compound	system	functional	result
antipolar orthorhombic (Pbca) ZrO2 with Ga on 6.25% of the cation sites and compensating vacancies on 1.56% of the O sites	clamped to the polar phase's (111) plane at +1% biaxial strain, in its own lowest orientation, one quasi-random Zr30Ga2O63 cell	r2SCAN+rVV10	CN_eff(Ga) 4.9; average length of bonds to Ga 1.973 Å; CN_eff(Zr) 6.7; average length of bonds to Zr 2.151 Å; CN_eff(O) 3.4; average length of bonds to O 2.137 Å
Li-Hf co-doped h-BN-like GaN (4.17% Li, 8.33% Hf of cation sites), constrained to be planar	stress-free, Ga42Hf4Li2N48 SQS supercell, one configuration	r2SCAN+rVV10	CN_eff(Ga) 3.6; average length of bonds to Ga 1.951 Å; CN_eff(Hf) 4.5; average length of bonds to Hf 2.082 Å; CN_eff(Li) 3.5; average length of bonds to Li 2.026 Å